Compound & Symmetry & Functional & Result \\
\hline
C$_{10}$H$_4$O$_2$S$_4$ & No. 2 & r2SCAN+rVV10 shifted to the HSE06 gap & refractive index at long wavelengths 2.15; electronic permittivity 4.64; refractive index at 589 nm 2.47; birefringence at long wavelengths 0.691; birefringence at 589 nm 1.242; onset of direct absorption at 1 per μm 1.82 eV \\
C$_7$H$_4$Ag$_2$O$_6$S & No. 2 & r2SCAN+rVV10 shifted to the HSE06 gap & refractive index at long wavelengths 1.86; electronic permittivity 3.48; refractive index at 589 nm 1.91; birefringence at long wavelengths 0.341; birefringence at 589 nm 0.392; Abbe number 23 \\